{"formula": "TaIrRhNi", "sg": "Pmmm", "xc": "mBEEF", "formation energy per atom [eV per atom]": -0.6}
{"formula": "BaPtCu₄", "sg": "P6̄m2", "xc": "r2SCAN", "formation energy per atom [eV per atom]": -0.2}
{"formula": "Au₃AlGa₂Se₆", "sg": "C2/m", "xc": "PBEsol", "formation energy per atom [eV per atom]": -0.3}
{"formula": "CaFeO2", "sg": "P4/mmm", "xc": "PBEsol", "formation energy per atom [eV per atom]": -2.1}